Task: estimate the AM05 result for orthorhombic Nb11Os (Immm, no. 71).
Answer: DOS within ~0.4 eV of EF 1.119 states/eV per atom

Task: estimate the PET-OMat-S (machine-learned potential) result for orthorhombic MnCo2Sn3 (Cmmm, no. 65) (+2% (100) biaxial strain).
Answer: atomic volume 18.6 Å³/atom

Task: estimate the GFN1-xTB (tight binding) result for orthorhombic Al2Ga2SbAs3 (Pmm2, no. 25) (-0.75% (001) biaxial strain) (remark: without LO-TO splitting).
Answer: highest-frequency Γ mode without LO–TO splitting 364 cm⁻¹

Task: estimate the WC result for tetragonal K2MgSiTe4 (I-4, no. 82) (remark: doubtful).
Answer: hole conductivity effective mass (directional harmonic mean) 0.821 mₑ

Q: What does DFT-HSE06 give for orthorhombic RuPtCuAl3 (Amm2, no. 38)?
A: The atomic volume is 13.9 Å³/atom.

Q: What does DFT-r2SCAN give for SnC (R3m)?
A: The atomic volume is 16.1 Å³/atom.

Q: What does EAM (force field) give for Zr2Co2Cu (Immm)?
A: The Hill-averaged shear modulus GH is 33.26 GPa, the VRH-averaged elastic modulus E is 92.40 GPa, the Poisson's ratio from the Hill-averaged bulk and shear moduli is 0.389, the polycrystalline longitudinal sound velocity is 4.816 km/s, the transverse acoustic velocity vT in polycrystalline form is 2.053 km/s and the Debye temperature (elastic) is 278.2 K.

Task: estimate the DFT-r2SCAN result for ZnSiO3 (R-3c).
Answer: E_f -2.15 eV per atom
When ZnSiO3 (phase not stated) is measured, the formation enthalpy is -2.616 eV/atom.